Compound & Space group & System & Functional & Calculated band gap [eV] & experiment \\
\hline
NbBSe & R-3m & - & HSE06+D3(BJ) & 0.0 & - \\
Al3CuSc3Ge2 & P-62m & - & HSE06 hybrid DFT & 0.0 & - \\
WC-type ruthenium monoboride & - & -1% (10-10) biaxial strain & DFT (PBEsol) & 0.0 & - \\
germanium disulphide & Fdd2 & - & r2SCAN meta-GGA & 2.8 & GeS2 (phase not stated): band gap = 3.4 eV \\
ordered Hg0.75Cd0.25Se0.5Te0.5 & Pmm2 & with the lattice vectors of Hg3ZnSe2Te2 & DFT (PBEsol) & 0.0 & - \\
PtRh2Ir & I-4m2 & - & TM & 0.0 & - \\
SnSe & Cmc21 & - & TASK & 1.2 & SnSe (Pnma): band gap = 0.9 eV (approximate) \\
MnBaSO & P2_1/m & with the lattice vectors of BaCoSO & HSE06 hybrid DFT & 3.1 & - \\